First-principles data

the gas-phase DI channel e⁻ + PbOF → 2e⁻ + PbF⁺ + O was studied in r2SCAN-D4//ωB97X-D3(BJ) (remark: not checked against measurements), where its thermochemical threshold Eth(0 K) equals 10.49 eV. Within HSE, anion-substituted WZ GaN ([As] = 8.33% of anions) (no external stress, supercell composition Ga48N44As4, one polar domain) (remark: the same calculation in r2SCAN+rVV10 missed its lab check) is found to have a d33 of 2.6 pm/V, a d31 of -1.2 pm/V, a d15 of -2.5 pm/V and a d33,f (clamped film, along c) of 1.98 pm/V. O atom adsorbed on the clean Ag(111) surface (surface concentration 0.87E14 cm-2) was studied in r2SCAN+rVV10, where its minimum O-Ag distance between adsorbate O and surface Ag equals 2.12 Å. the elementary step AlH(CH3)2F* + * → AlH(CH3)2* + F* on Al3Ti(110) with Al termination was studied in rev-vdW-DF2, where its Al-F bond length in the transition state (breaking bond) equals 2.31 Å, its magnitude of the TS imaginary frequency with the slab atoms held fixed equals 110 cm^-1, its q_ads(TS), net Bader charge equals -1.46 e and its ZPE correction to Ea,fwd equals -0.04 eV. the dissociation of adsorbed TiF into adsorbed Ti and F atoms on the Si-terminated (021) surface of C49-TiSi2 (lattice constants a < c < b) was studied in optB88-vdW//rev-vdW-DF2 (remark: this method puts whole depositions too far uphill), where its reaction energy with each species adsorbed separately equals 0.91 eV. Within r2SCAN-D4//ωB97X-D3(BJ), the gas-phase dissociative ionization e⁻ + Nb(NtBu)F3 → Nb(NtBu)F2 + F⁺ + 2 e⁻ (remark: not checked against measurements) is found to have a thermochemical threshold Eth(0 K) of 23.77 eV. the hcp Ru(10-10) / 6.9 O atoms per nm² / hcp Ru(10-10) junction (listed from the bottom up, close-packed rows parallel) was studied in r2SCAN + Landauer transport (remark: this method missed its lab check on sharp joins of pure metals; an idealized interface), where its specific resistance equals 0.702 fΩ m², its mean electron reflectance equals 49.8 % and its area-normalised Landauer conductance, G/A equals 0.7098 ×10¹⁵ S/m². An O atom (of a hydroxyl; neighbours Ga at 1.93 Å (which has 5 O), In at 2.12 Å (5 O); H at 0.993 Å; 0.99 Å from the defect) at interstitial H (charge +1; as a hydroxyl; nearest metals Ga at 2.4 Å, In at 2.6 Å, In at 2.6 Å, In at 2.9 Å and In at 3.2 Å) in amorphous In-Ga oxide (In:Ga = 1:1) (1 eV broadening, energy scale calibrated to ZnO's measured peak) was studied in LAK with a full core hole on r2SCAN geometries (remark: not checked against measurements; a learned potential made the glass), where its O K-edge absorption intensity at the top of peak 1 of 2 (as a cross section) equals 1.57 Mb and its σ_peak (O K-edge, 2nd of 2 peaks) equals 0.39 Mb. the aqueous cleavage of the Si-O bond of Si(OH)2F-OSiH3 (a cluster model of SiO2) by water (helped by H2PO4⁻) (3 further explicit waters, etchant at 1 mol/L, associative path) was studied in ωB97M-V/SMD//B3LYP-D4 (remark: this method missed its lab check), where its complexation free energy at 25 °C (reactant complex minus separated reactants) equals -2.1 kJ mol⁻¹, its Gibbs free energy of the first transition state (Si-O bond formation) relative to the separated reactants at 25 °C equals 38.5 kJ mol⁻¹, its relative Gibbs energy of intermediate 1 (adduct, 25 °C, separated reactants = 0) equals 25.0 kJ mol⁻¹, its ΔG(separated reactants → adduct Int2) at 25 °C equals 31.7 kJ mol⁻¹, its Gibbs energy of the third activated complex (breaking of the Si-O bond and transfer of H) minus that of the separated reactants at 25 °C equals 47.0 kJ mol⁻¹ and its relative Gibbs energy of the post-reaction complex (25 °C, separated reactants as zero) equals 14.2 kJ mol⁻¹. Within RPBE//rev-vdW-DF2, Ir(CH2CHCH2)(CO)3_ads on iridium (111) (remark: the same calculation in rev-vdW-DF2 missed its lab check; a bond is so stretched that an adsorbate may be little more than its pieces; a ligand is bound by another atom than usual; some starts fell apart, so it may be short-lived) is found to have an adsorption energy E_ads (negative = bound) of -1.80 eV and an E_f (vs. Ir(s), CH4(g), H2O(g), H2(g)) of 8.13 eV. Within HSE, Ba on the Hf site (BaHf) in monoclinic hafnium oxide (P2_1/c) (μ_tot(q = 0) = 0 μB, μ_tot(q = -1) = 1 μB) (remark: one charge is never the lowest (negative U); such barriers missed their lab check, and real ones can be far lower) is found to have a classical activation energy for electron capture at charge 0, from the CC diagram of 0.00 eV. Within PBE0-D3(BJ), the gas-phase reaction WF5(NEt2) → WF5 + NEt2 (remark: not checked against measurements) is found to have a reaction enthalpy for bond cleavage at 298 K of 293.7 kJ mol⁻¹ and a ΔS_rxn at 298 K and 1 bar of 214 J/(mol K). Within DD-PBE0, the nitrogen-on-oxygen substitutional defect in InGaZnO4 (amorphous, 3 K/ps cooling) (mean across sites) (remark: a learned potential made the glass; not checked against measurements, and a related check on crystals missed) is found to have a (+1/−1) charge transition level below the CBM of 1.35 eV and a (+1/−1) charge transition level above the VBM of 2.19 eV. gaseous GaHI2 (name: hydridodiiodogallium) was studied in ωB97X-D3(BJ), where its Ga–H interatomic distance equals 1.549 Å, its gallium–iodine distance (centre to ligand) equals 2.450 Å, its θ(H–Ga–I) equals 122 degrees and its θ_I-Ga-I equals 116 degrees. Within r2SCAN+rVV10, the ligand transfer O* + Hhfac → O-H* + hfac*, which hands hfac to a top Sn atom (originally bonded to 5 O) on pristine rutile SnO2(110) (surface unit cell of 1.29 nm²) (remark: not checked against measurements; a lower path may exist; sensitive to the slab's thickness) is found to have an intrinsic activation energy (relative to the adsorbed reactant) of 0.21 eV, a relative energy of the transition state, with the separated reactants as zero of -1.54 eV, an energy barrier for the back reaction of 1.70 eV and an overall activation energy, taken as the largest climb from any state to a later one of 0.21 eV. The O–Sn complex (O(i)–Sn(Si)) in low quartz (silica) (charge +1, spin 1/2, about C1 symmetry, nucleus: Si with 4 O at 1.59 to 1.62 Å, 5.17 Å from the atom with the most spin) was studied in HSE (remark: the isotropic part lacks core polarization), where its isotropic hyperfine constant a(²⁹Si) equals 0.43 MHz and its axial component b of the ²⁹Si hyperfine tensor (A∥ = a + 2b) equals -0.14 MHz. Within ωB97M-V//ωB97X-D3(BJ), gaseous SiCl(NH3) (name: amminechlorosilicon) (remark: not checked against measurements) is found to have an ionization energy without geometry relaxation of 6.15 eV, an adiabatic ionization energy (AIE) of 6.01 eV, an adiabatic electron affinity (optimised anion fragmented but still loosely held together) of 0.50 eV and an E(neutral) − E(anion) at the optimised anion geometry (weakly bound fragments) of 1.50 eV. Within r²SCAN, a hydroxyl's H at interstitial H (charge +1) in a-In-Zn-O (cation ratio In:Zn = 1:3) (remark: such values missed their lab check, which had only other elements; a learned potential made the glass; some sites include a lasting rearrangement of the glass) is found to have a site-averaged ²H NMR quadrupolar coupling magnitude C_Q (15 sites) of 0.220 MHz, a min abs(C_Q) for ²H over 15 sites of 0.137 MHz, a highest absolute value of C_Q(²H) across 15 sites of 0.295 MHz, a 1σ dispersion in the magnitude of C_Q (e²qQ/h) for ²H over 15 sites of 0.050 MHz, an absolute ²H quadrupole coupling constant C_Q, averaged over the 3 sites where the attached O is coordinated by 1 In and 2 Zn of 0.254 MHz and a size of the quadrupole coupling C_Q of ²H (mean over the 9 sites where its O is bonded to 3 Zn) of 0.214 MHz. Within detailed balance with unit sticking on r2SCAN+rVV10//rev-vdW-DF2, CHCOH_ads on cobalt (0001) (remark: the same calculation in rev-vdW-DF2 missed its lab check on binding energies) is found to have a common logarithm of the desorption rate coefficient k_des in s⁻¹ at 200 °C of -18.4, a common logarithm of the desorption rate coefficient k_des in s⁻¹ at 300 °C of -12.1 and a common logarithm of the desorption rate coefficient k_des in s⁻¹ at 400 °C of -7.7. the gas-phase reaction PhMe → cyclo[CCHCHCHCHCH] + CH3 was studied in ωB97M-V//PBE0-D3(BJ) (remark: not checked against measurements), where its molar reaction enthalpy at 298 K equals 436.5 kJ mol⁻¹. Within PBE0-D3(BJ)//ωB97X-D3(BJ), the gas-phase bond fission of CFCl2I yielding CCl2I + F (remark: not checked against measurements) is found to have a BDE at 0 K of 4.24 eV. The band of the symmetric N-H stretch of hydrogen-bonded NH2 bonded to Hf and Si (one mode per cell) at the reacting site after the step N-H* + Hf(OMe)4 → N-Hf(OMe)3* + MeOH on β-Si3N4(0001) with NH2 and NH coverages of 6.0 and 6.0 nm⁻² (1.5 nm² supercell) was studied in r2SCAN+rVV10 (remark: not checked against measurements; the product may have lower forms), where its integrated IR absorption intensity per cell, polarised along the surface normal equals 14 km/mol. Within r2SCAN+rVV10, ZB AlN containing 20.8% scandium (cation basis) (0 GPa, Al38Sc10N48 quasirandom supercell, single configuration) is found to have a mean qB(Al) of 2.49 e, a mean qB(Sc) of 1.87 e and a mean qB(N) of -2.36 e. Within ωB97M-V//ωB97X-D3(BJ), the gas-phase dissociation Ru(allyl)I(CO)2 → Ru(allyl)(CO)2 + I (remark: not checked against measurements) is found to have a BDE at 0 K of 2.05 eV.